According to r2SCAN meta-GGA, In3ZnSc4 in #123 has a real dielectric function ε1(633 nm) of -0.22 and an ε2 at 633 nm of 20. According to r2SCAN meta-GGA, PtMo2Hf3 in #164 has an average volume per atom of 17.9 Å³ per atom. According to r2SCAN meta-GGA, AlNiLa4 in #11 has a resistivity–mean free path product along the worst axis of 34.5 ×10⁻¹⁶ Ω m² and a transport spin polarisation of 8 %. According to r2SCAN+U, MnMg2O4 in #65 has a band gap pressure coefficient of 18.0 meV/GPa, a calculated dE_g/d ln V of -2.38 eV, a calculated hydrostatic deformation potential of the lowest direct gap (dE/d ln V) of -1.61 eV, a log-log slope of magnetic moment versus volume of 0.30 and a bulk modulus B of 132 GPa. According to r2SCAN meta-GGA, Fe4LaSi4 in #87 has a La-site Vzz of 11.2 ×10²¹ V/m², an asymmetry parameter of the electric field gradient at La of 0.00, a La quadrupolar coupling magnitude of 56.0 MHz, a highest pure quadrupole resonance frequency of lanthanum of 12.0 MHz, a Fe-site Vzz of 3.14 ×10²¹ V/m² and an asymmetry parameter of the electric field gradient at Fe of 0.04. At the r2SCAN+rVV10 level, La3SiBr3 in #214 shows a real dielectric function ε1(633 nm) of 3.1 and an ε2 at 633 nm of 3.3. According to r2SCAN+rVV10, YTlLiBr5 in #15 has a hull distance of 44 meV per atom, a cohesive energy per atom of 3.68 eV atom⁻¹, a mass per unit volume of 4.46 g/cm^3 and a spin-orbit-corrected formation energy per atom of -1.690 eV atom⁻¹. At the r2SCAN meta-GGA level, Ba4Pt in Pm-3m shows a ⟨q_Bader⟩(Ba) of 0.47 e and a ⟨q_Bader⟩(Pt) of -1.89 e. At the r2SCAN meta-GGA level, Ga3AuCa in #63 shows a calcium 3d density of states at the Fermi energy per eV per calcium atom of 0.26, a gold 5d density of states at the Fermi energy per eV per gold atom of 0.078, a gallium 4s density of states at the Fermi energy per eV per gallium atom of 0.055 and a gallium 4p density of states at the Fermi energy per eV per gallium atom of 0.30. According to r2SCAN+rVV10, W3MoTe4Se4 in P3m1 has a NN Mo–Se separation of 2.55 Å, a NN W–Se separation of 2.56 Å and a NN W–Te separation of 2.70 Å. According to r2SCAN meta-GGA, ReK3O5 in #152 has an average atomic basin volume of potassium from Bader analysis of 19.6 Å³, an average atomic basin volume of rhenium from Bader analysis of 10.5 Å³ and an average atomic basin volume of oxygen from Bader analysis of 17.2 Å³. According to r2SCAN meta-GGA, CrVP2 in #164 has an elastic shear modulus of 103 GPa, a modulus of elasticity of 240 GPa, a lateral contraction ratio ν of 0.16, a mass per unit volume of 4.84 g/cm^3, a bulk modulus B of 114 GPa and an A^U of 0.89. According to r2SCAN meta-GGA, NiNbZrSi2 in #12 (remark: metallic, and in good metals electrons carry most of the heat) has a K/μ of 1.76, a longitudinal acoustic velocity of 7.04 km s⁻¹, a speed of sound (transverse waves) of 4.01 km s⁻¹, a mean sound velocity vm of 4.45 km s⁻¹, a T_Debye of 537 K and an amorphous limit of the lattice thermal conductivity of 1.4 W/(m·K). According to r2SCAN+rVV10, C5H8BrCuF2NO2 in #11 has an average atomic basin volume of nitrogen from Bader analysis of 12.3 Å³, an average atomic basin volume of hydrogen from Bader analysis of 3.7 Å³, an average atomic basin volume of copper from Bader analysis of 10.7 Å³, an average atomic basin volume of carbon from Bader analysis of 10.1 Å³, an average atomic basin volume of oxygen from Bader analysis of 17.4 Å³ and an average atomic basin volume of bromine from Bader analysis of 33.2 Å³. According to r2SCAN+rVV10, InHfTe2 in P-3m1 has a ħω_p of 3.84 eV, a √⟨v_F²⟩ of 6.76 ×10⁵ m/s, a product of electrical resistivity ρ and carrier mean free path λ of 23.3 ×10⁻¹⁶ Ω m², a smallest intraband plasma frequency of 3.25 eV, a max. plasma freq. of 4.10 eV and a ρλ product along the best axis of 20.3 ×10⁻¹⁶ Ω m². At the r2SCAN meta-GGA level, PdNa3As3 in #12 shows a calculated band gap Eg of 0.00 eV.